Q: What does PBEsol ΔSCF on r²SCAN+rVV10 geometries give for a C atom (in C6H18N3Zr; bonded to 3 H and N; one of 6 alike) of the adsorbed product of the step O-H* + Zr(NMe2)4 → O-Zr(NMe2)3* + HNMe2 on amorphous HfO2 with 6.7 OH per nm² (coverage 0.84 per nm²) (remark: not checked against measurements; one small patch, and a learned potential made the glass; the product may have lower forms)?
A: The C 1s BE shift relative to the average over 8 C atoms with 3 H and one N neighbor in free Zr(NMe2)4 molecules is -1.29 eV.

Q: What does r²SCAN give for Ge on Si's site next to interstitial Na in α-quartz SiO2 in P3221 (net spin 0 μB at charge +1 and 1 μB at charge 0, in a metastable form at charge 0) (remark: one charge is never the lowest (negative U); this method missed its lab check)?
A: The (0/+) CTL above the VBM is 5.04 eV and the donor ionization energy (0/+) is 1.56 eV.

Task: estimate the DD-RSH-CAM result for a Si_Te center in CdMg3Te4 in P-43m (an ordered alloy) (remark: spin-orbit coupling matters here, and is left out).
Answer: (2-/-) CTL above the VBM 2.51 eV and (2-/-) CTL below the CBM 0.84 eV

Task: estimate the RPBE on r²SCAN geometries result for substitutional phosphorus on an tantalum site in a-Ta50Si20N30 (mean over sites) (remark: not checked against measurements; a learned potential made the glass; some hops don't start from their lowest state; sites were chosen for an easy hop of the host's atom).
Answer: Em (hop into adjacent Ta vacancy) 0.32 eV

Task: estimate the HISS result for the V_N–Hf_Si center in beta-N4Si3 (on the N site with 3 Si neighbours at a mean 1.73 Å, net spin 0 μB at charge +1 and 1 μB at charge 0) (remark: such values missed their lab check).
Answer: Franck–Condon energy EFC in final charge state +1, from the ground-state geometry of initial charge state 0 0.92 eV, Huang-Rhys parameter for charge state +1, from the relaxed geometry of charge state 0 23, effective vibrational energy ħΩ of the charge +1 state along the +1/0 configuration coordinate 34 meV, Franck–Condon energy EFC in final charge state 0, from the ground-state geometry of initial charge state +1 0.97 eV, Huang-Rhys parameter for charge state 0, from the relaxed geometry of charge state +1 23 and effective vibrational energy ħΩ of the charge 0 state along the +1/0 configuration coordinate 36 meV

Task: estimate the r²SCAN result for Zr-site Al near the a-ZrO2/a-Al2O3 interface (4.7 Å into the amorphous ZrO2 from interface 1, at a site bonded to 6 O) (remark: one site in one model; shallow levels aren't counted).
Answer: equilibrium charge state over the entire bandgap of amorphous ZrO2 -1 e

Q: What does ωB97M-V//ωB97X-D3(BJ) give for the gas-phase abstraction Ti(CH3CH(CH3)O)4 + CH3 → Ti(CH3CH(CH3)O)3(CH3C(CH3)O) + CH4 (remark: this method missed its lab check on transition metals' reaction enthalpies)?
A: The heat of reaction ΔH at 298 K is -63.1 kJ mol⁻¹, the Gibbs free energy of the products relative to the reactants at 100 °C and 1 bar is -63.7 kJ mol⁻¹, the Gibbs free energy of the products relative to the reactants at 200 °C and 1 bar is -64.0 kJ mol⁻¹, the Gibbs free energy of the products relative to the reactants at 300 °C and 1 bar is -64.3 kJ mol⁻¹ and the Gibbs free energy of the products relative to the reactants at 400 °C and 1 bar is -64.6 kJ mol⁻¹.

Q: What does HSE06 give for the Te_Si–C_Si center in Si (in its lowest form at each charge)?
A: The P_min (q = +1, EF at VBM), lowest principal value of the elastic dipole tensor Pij (P > 0 for expansion) is -9.0 eV, the intermediate principal value of the elastic dipole tensor (positive = expansive) for charge state +1, Fermi level at the VBM is -9.0 eV and the most positive principal value of the elastic dipole tensor for charge state +1, Fermi level pinned at the VBM (positive for an expansive defect) is 6.9 eV.

Q: What does r²SCAN give for Al3Sc in Pm-3m (L12 structure, under a constant hydrostatic pressure of 8 GPa)?
A: The lattice constant a is 3.984 Å.
In the lab, Al3Sc (L12, Pm-3m) at ambient pressure shows a = 4.106 Å.

Task: estimate the LAK on r²SCAN geometries result for a Zn atom (bonded to 4 O; 3.44 Å from the defect) at an O vacancy with one H 3.8 Å away (charge -1; as H on metal; the missing O was bonded to 1 In, 1 Ga and 2 Zn; the metals nearest to the vacant site are Zn at 1.6 Å, In at 1.6 Å, Zn at 2.1 Å, Zn at 2.4 Å and Ga at 2.9 Å) in amorphous mixed oxide of indium, gallium and zinc in the atomic proportions 1:1:4 (remark: such values missed their lab check; a learned potential made the glass; it may ionize in a larger cell; metals trap two of the electrons, and in HSE06 such forms are almost never as stable as charge +1; the sign means little, as η is near 1).
Answer: C_Q(⁶⁷Zn) -23.8 MHz

Q: What does r²SCAN on HSE06 geometries give for the Y_Al–Sc_Al center in AlN (charge -1, spin 1/2, about C1 symmetry, nucleus: N with 4 Al at 1.87 to 1.93 Å, 3.62 Å from the atom with the most spin) (remark: the sign means little, as η is near 1)?
A: The ¹⁴N nuclear quadrupole coupling constant is 0.13 MHz.

Task: estimate the RPBE//rev-vdW-DF2 result for the surface step RuF5* + Al* → RuF4* + AlF* on an Ru(0001) slab carrying 13.8 preadsorbed Al atoms per nm² (1.02 nm² cell) (remark: the barrier may be too high, as the path starts above the reactants' lowest state; further bonds break past the saddle).
Answer: ΔETS relative to the clean surface (gas-phase reference for both) -1.02 eV

Q: What does PBE0-D3(BJ)/SMD//B3LYP-D4 give for Ga-O cleavage by aqueous HO2⁻ (O-O bond preserved) in a Ga(OH)2(H2O)-OGa(OH)2(H2O) cluster representing Ga2O3 (3 further explicit waters, etchant at 1 mol/L, a path on which the metal first binds the new group) (remark: this method missed its lab check; includes the metal's uptake of water; the metal may hold too few waters; forms with a further bridge, which can be much lower, were left out)?
A: The free energy of TS1 (Ga–O formation with H transfer) relative to the isolated reactants at 25 °C is -9.0 kJ mol⁻¹, the Gibbs energy with respect to the infinitely separated reactants of the intermediate with the bond intact and a new group other than water coordinated to the metal at 25 °C is -54.6 kJ mol⁻¹ and the ΔG‡(TS2) with respect to the separated reactants for Ga–O bond scission at 25 °C is -15.6 kJ mol⁻¹.

Q: What does rev-vdW-DF2 give for the dissociation of adsorbed HCOOH into adsorbed CHOH and O on Ir(111) at an EtCp precoverage of 1.9 nm⁻² (1.61 nm² cell)?
A: The stretched O-C bond length in the TS geometry (bond breaking) is 2.08 Å, the transition-state imaginary-mode wavenumber with immobile slab atoms, sign dropped is 315 1/cm, the Bader charge on the adsorbate in the transition state (net) is -0.70 e and the ΔZPE‡ (forward) is -0.03 eV.

Q: What does RPBE//rev-vdW-DF2 give for SiC(CH3)(NCH3)2* → Me-amd* + Si* on the Co(0001) surface (Me-amd: N,N'-dimethylacetamidinate) (remark: no saddle was found on the path; the top lies below the separated reactants or products)?
A: The activation energy along the proposed path, from the adsorbed reactant is -0.01 eV.

Q: What does r²SCAN give for an O atom (bonded to 2 In and 2 Zn; to 2 In and 1 Zn without the defect; 3.00 Å from the defect) at an O vacancy holding two H (charge +2; as one H on metal and a hydroxyl; the missing O was bonded to 1 In, 1 Ga and 1 Zn; nearest metals Ga at 1.7 Å, In at 2.3 Å, Zn at 2.4 Å, In at 3.3 Å and Zn at 3.4 Å) in amorphous mixed oxide of indium, gallium and zinc in the atomic proportions 2:1:2 (remark: such values missed their lab check; a learned potential made the glass; the sign means little, as η is near 1)?
A: The ¹⁷O QCC (C_Q) is -2.01 MHz and the asymmetry parameter of the nuclear quadrupole interaction is 0.90.

Q: What does TASK give for a Mg_Ga substituent at a Ga dangling-bond site with three N back-bonds near the Si3N4/polar-Al0.25Ga0.75N interfaces (0.6 Å into the Al0.25Ga0.75N from interface 1, the metal face, (0001), of Al0.25Ga0.75N against Si3N4) (remark: one site in one model; shallow levels aren't counted; the defect moves or rebonds away from this site)?
A: The equilibrium charge state with EF = E_VBM of Al0.25Ga0.75N is 0.00 e and the q (EF at Al0.25Ga0.75N CBM) is -2 e.

Q: What does HSE06 give for interstitial O near the interface of SiO2 on 4H-SiC(11-20) (3.5 Å into the amorphous SiO2 from interface 1, bonded to 1 O + 1 Si at charge +1, bonded to 2 Si at charge -2) (remark: one site in one model; a metastable level; the defect moves or rebonds away from this site; not converged with the cell's size; its depth differs with its charge; this method missed its lab check)?
A: The (-1/-2) charge transition level above the VBM of 4H-SiC is 0.49 eV, the E_CBM − ε(-1/-2) in 4H-SiC is 2.65 eV, the (-1/-2) charge transition level above the VBM of amorphous SiO2 is 2.82 eV and the (-1/-2) charge transition level below the CBM of amorphous SiO2 is 4.65 eV.

Q: What does r²SCAN on r²SCAN+rVV10 geometries give for Sb-doped 2H-MoS2 (P63/mmc) with 1% of S sites substituted (3.7×10²⁰ cm⁻³) (bulk layered crystal, periodic array of neutral dopants, at the undoped r2SCAN+rVV10 lattice, no spin-orbit coupling) (remark: not checked against measurements)?
A: The number of free holes per dopant atom is 1.

Q: What does LAK on r²SCAN geometries give for a Ga atom (bonded to 4 O; 3.29 Å from the defect) at an O vacancy with one H 2.6 Å away (charge -1; as H on metal; the missing O was bonded to 4 Ga; the metals nearest to the vacant site are Ga at 1.5 Å, Ga at 1.8 Å, Ga at 2.3 Å, Ga at 2.3 Å and Ga at 3.3 Å) in amorphous Ga2O3 (remark: such values missed their lab check; a learned potential made the glass; metals trap two of the electrons; the sign means little, as η is near 1)?
A: The gallium-71 quadrupolar coupling C_Q is -23.3 MHz.

Task: estimate the HSE06 result for a Cr_Al center in AlGaSb2 in P-4m2 (an ordered alloy) (remark: this method missed its lab check on levels).
Answer: spectral width of the emission at T = 300 K (e⁻ capture, initial q = 0) 0.20 eV

Q: What does r²SCAN give for interstitial C in zinc-blende GaAs in F-43m (charge +1, C2v symmetry, atom: the defect's C, with 1 Ga and 2 As as neighbours)?
A: The maximum eigenvalue of the atom's 3×3 on-site Hessian block (all other atoms frozen) is 23.1 eV/Å², the on-site force constant along the intermediate principal axis (all other atoms fixed) is 22.6 eV/Å² and the smallest eigenvalue of the on-site force-constant matrix with all other atoms held fixed is 2.32 eV/Å².

Q: What does RPBE at r²SCAN's lattice give for the Si_Hf–F_O center in zircon-type HfO4Si (charge 0, C1 symmetry)?
A: The length of the defect's F-Si bond is 1.632 Å.

Task: estimate the r²SCAN+rVV10 result for (0001)-oriented wurtzite Al0.67Sc0.33N between shorted (110)-oriented molybdenum electrodes (8 cation planes thick, ordered alloy with zigzag chains of the rarer cation, bcc Mo strained to fit the film, abrupt single-domain model, with 1/3 H added for each outermost cation at its top interface, polarized toward the top interface, at the interface that the polarization points away from) (remark: not checked against measurements).
Answer: areal density of Sc(film)–Mo(electrode) contacts 15.7 per nm², minimum distance between Sc in the film and Mo in the electrode 2.74 Å and average Sc(film)–Mo(electrode) contact distance 3.28 Å